Computed values

## orthorhombic ordered Mg<sub>1.5</sub>Zn<sub>1.5</sub>PdAu<sub>2</sub> (space group Imm2)
SevenNet-0 (machine-learned potential) results
remark: doubtful: it relaxed to a cell whose proportions differ from the given one's by over 8%
B<sub>0</sub>: 101 GPa